Compound, Symmetry, Theory, Remark, Hydrogen adsorption energy minus sulfur adsorption energy with the r2SCAN meta-GGA functional [eV]
tetragonal Cu₆CaSi₂, P4/mmm, DFT (r2SCAN), +1.36 eV on another face, 1.74